Calculated properties

We ran r2SCAN on HSE06 geometries on the (Hᵢ + V_Ga) complex in gallium phosphide (charge -1, spin 1/2, about Cs symmetry, nucleus: P with 4 Ga at 2.36 to 2.38 Å, 3.8 Å from the atom with the most spin) and found that its spin density integrated over the atom's Voronoi cell is 0.040 electrons.
When the (V_O + Nb_Hf) complex in monoclinic hafnium oxide (charge 0, spin 1/2, on the O site with 4 Hf at a mean 2.20 Å, about C1 symmetry, nucleus: Hf with 7 O at 2.04 to 2.24 Å, 3.4 Å from the atom with the most spin) is calculated with PBEsol on HSE06 geometries, the spin density integrated over the atom's Voronoi cell is 0.008 electrons.
We ran DD-PBE0 on HSE06 geometries on Cr on La's site in hexagonal La2O3 (space group P-3m1) (charge -1, spin 2, about C1 symmetry, nucleus: La with 7 O at 2.34 to 2.77 Å, 4.03 Å from the atom with the most spin) and found that its spin density integrated over the atom's Voronoi cell is 0.004 electrons.
We ran PBEsol on HSE06 geometries on the (Mg_Si + Ga_Si) complex in 4H-silicon carbide (4H polytype, charge 0, spin 3/2, on the hexagonal site of Si and the quasi-cubic site of Si, about Cs symmetry, nucleus: Si with 4 C at 1.82 to 1.89 Å, 1.82 Å from the atom with the most spin, mean of 2 alike) and found that its spin density integrated over the atom's Voronoi cell is 0.014 electrons.
We ran r2SCAN on HSE06 geometries on vanadium (V, which isn't a vacancy) on Si's site in Si2N2O (space group Cmc21) (charge -1, spin 1, about C1 symmetry, nucleus: Si with 1 O at 1.64 Å and 3 N at 1.67 to 1.74 Å, 3.2 Å from the atom with the most spin) and found that its spin density integrated over the atom's Voronoi cell is 0.010 electrons.
We ran r2SCAN on HSE06 geometries on a Nb_C center in diamond (carbon) (charge -1, spin 1, about Td symmetry, nucleus: C with 4 C at 1.49 to 1.56 Å, 2.59 Å from the atom with the most spin, mean of 12 alike) and found that its spin density integrated over the atom's Voronoi cell is 0.027 electrons.
When the (Ga_As + B_Ga) complex in gallium arsenide (charge -1, spin 1/2, about Cs symmetry, nucleus: Ga with 1 Ga at 2.43 Å and 3 As at 2.48 to 2.50 Å, 2.43 Å from the atom with the most spin) is calculated with DD-PBE0 on HSE06 geometries, the spin density integrated over the atom's Voronoi cell is 0.005 electrons.
We ran HSE06 hybrid DFT on the (N_O + Hf_Al) complex in alpha-alumina (charge +1, spin 1/2, about C1 symmetry, nucleus: Hf with 5 O at 1.97 to 2.14 Å and 1 N at 2.16 Å, part of the defect, 2.16 Å from the atom with the most spin) and found that its spin density integrated over the atom's Voronoi cell is 0.015 electrons, its atomic s spin population ρs (PAW sphere) is 0.001 electrons, its p-orbital spin population in the atom's PAW sphere is 0.005 electrons and its atomic d spin population ρd (PAW sphere) is 0.004 electrons.